Computed values

## lanthanum chromium oxide (La3Cr3O8) (Pmmm)
r2SCAN results
mean atomic volume: 12.3 Å³/atom